DFT results

According to DFT-r2SCAN, Al on the Ru site (Al_Ru) in RuSi (space group Pm3̄m) has a Bader charge of Al of 2.17 e, a magnetic moment of Al of 0 μB, a relaxation volume of 3.6 Å³, a shortest Al-Si distance of 2.59 Å and a shortest Al-Ru distance of 2.86 Å. At the transition-state theory on PBEsol level, an isolated Au adatom at a close-packed step edge of Rh(100) (remark: the same calculation in r2SCAN+rVV10 missed its lab check on barriers) shows a rate per path of hopping along the step's foot (25 °C) of 220000 s⁻¹, a rate per path of hopping along the step's foot (100 °C) of 5.7e+06 s⁻¹, a rate per path of hopping along the step's foot (250 °C) of 2.4e+08 s⁻¹ and a rate per path of hopping along the step's foot (400 °C) of 1.9e+09 s⁻¹. According to DFT-r2SCAN, Cr migration by the vacancy mechanism in ZrSi2 (space group Cmcm) (on Zr's site, paired with a vacancy of Zr, axes c < a < b) (remark: not checked against measurements; may not be converged with the cell's size) has a solute-vacancy binding energy (positive if they attract) of 0.06 eV. According to DFT-r2SCAN, an O atom (bonded to 4 In; 2.74 Å from the defect) at interstitial H (charge -1; as H on metal; nearest metals In at 1.9 Å, Zn at 2.0 Å, In at 2.2 Å, In at 3.0 Å and In at 3.4 Å) in amorphous indium-zinc oxide (1:1 In:Zn) (remark: such values missed their lab check; a learned potential made the glass; usually not the lowest form at this charge; includes a lasting rearrangement of the glass) has a quadrupole coupling C_Q of ¹⁷O of 2.25 MHz and a field-gradient asymmetry η of 0.73. According to PW6B95-D3(BJ)//ωB97X-D3(BJ), the bimolecular oxidative-addition reaction between CoH(PF₃)₃(g) and H₂(g) producing CoH₃(PF₃)₃(g) (remark: the same calculation in ωB97M-V missed its lab check on activation energies) has a transition-state enthalpy at 298 K (relative to the separated reactants, singlet path, step 2 of 2) of -57.4 kJ/mol. At the DFT-r2SCAN level, Ru impurity in the (111) Σ7 twist grain boundary of FCC Cu (most stable site, one solute atom per 1.16 nm²) shows a shortest Ru-Cu distance from the solute of 2.55 Å, a Bader charge of the Ru solute of -0.24 e, a Hirshfeld magnetic moment of the Ru solute of 0.00 μB and a Voronoi volume of the Ru solute of 11.9 Å³. According to DFT-r2SCAN, Be on the B site (Be_B) in NbB₂ (space group P6/mmm) (remark: not checked against measurements; the ideal crystal is unstable in this method) has a solution energy (against bulk Be and bulk B) of -0.04 eV. At the RPBE//r2SCAN+rVV10 level, rearranged bare β-Si₃N₄(0001) after hydrogen adsorption to a coverage of 12.0 nm⁻² (1.50 nm² cell) (remark: a rebuilt layer, which a real surface needn't reach) shows a shift of the vacuum level from the unmodified surface (against the potential deep in the slab) of -1.34 eV.